Computed values

| formula | case | theory | remark | O 1s binding energy shift in the initial-state approximation, relative to the O mean in the pristine film [eV] | initial-state ΔBE(O 1s) vs. the same atom without the defect [eV] |
|---|---|---|---|---|---|
| amorphous InGaZnO4 (cooled at 270 K/ps) | O atom (bonded to 1 In, 1 Ga and 1 Zn; 3.99 Å from the defect) at an O vacancy holding one H (charge -1; as H on metal; the missing O was bonded to 2 In and 1 Ga; nearest metals Ga at 1.6 Å, In at 2.1 Å, In at 2.7 Å, Ga at 3.5 Å and Ga at 3.6 Å) | DFT-r2SCAN | not checked against measurements; a learned potential made the glass; it may ionize in a larger cell; metals trap two of the electrons, and in HSE06 such forms are almost never as stable as charge +1; without the cell's charged background, about 0.2 eV higher per unit of positive charge; with the core hole its sign may differ | -0.24 | -0.07 |